We ran DFT (r2SCAN) on PrTbO2Te (#123) and found that its ρ is 7.40 g/cc and its decomposition energy (negative if stable) is 14 meV/atom.